Computed values

HSE06 predicts that Ca3MoO5 (Cc) has an atomic volume of 13 Å³ per atom.
r2SCAN gives Fe1 Mn2 Ru1 (101) (P4/mmm, tetragonal) a surface energy of 2.3 J/m².
r2SCAN gives N1 Ti3 (P6322, hexagonal) a bulk modulus of 169 GPa.
r2SCAN gives Be2 Cd1 O3 (P42/mnm, tetragonal) a total magnetic moment per atom of 0.0 μ_B/atom.
r2SCAN predicts that Al2 Co1 Fe1 (114) (Imma, orthorhombic) has a WF of 4.8 eV.
r2SCAN gives O5 Y4 (P2, monoclinic) (remark: the magnetic order is undecided) a total magnetic moment per atom of 0.0 μ_B/atom.
r2SCAN predicts that O6 W1 Zn3 (Pbca, orthorhombic) has an atomic volume of 11 Å³ per atom.
r2SCAN+DMFT at 600 K with a fixed double counting gives Mn1 Pd7 (Fm-3m, cubic) (double counting: fixed, bands: r2scan, kelvin: 600) a percentage of magnetic-ion-derived states at the poorer edge of the DMFT gap Eg, reported as 0 if Eg is zero or set by a wide band of 0.00 % and an average long-lived magnetic moment of the Mn atoms from DMFT of 4.24 μ_B.